Within r²SCAN, calcium ferrite-type magnesium aluminum oxide is found to have a hole polaron level above the VBM of 2.90 eV and a self-trapping energy for holes of 0.997 eV. CuSbAs₂ (P2₁/c) was studied in r²SCAN, where its modulus of rigidity (G) equals 30 GPa and its modulus of elasticity equals 77 GPa. Within r2SCAN+rVV10, Ir₃LaGe₂(20-21) (P6/mmm) is found to have a vacuum work function of 4.15 eV. Within r2SCAN+rVV10, SnRb₂As₂Se₆(0001) (P-3) is found to have an electron affinity (semilocal DFT) of 2.98 eV and a semi-local DFT ionization potential (IP) of 3.89 eV.